First-principles data

corundum (aluminium oxide), Pd dopant on an Al site, direction-averaged, q = +1, n$_{def}$ = 1e20 cm⁻³, carrier-phonon scattering not included by HSE06 (partly with r2SCAN force constants) + T-matrix and Boltzmann transport (remark: the same calculation in r2SCAN missed its lab check on dopants that give free carriers; the defect's scattering is probably a little low) -> lattice thermal conductivity at 300 K (with only the defect's force-constant change) 35.0 W/(m K)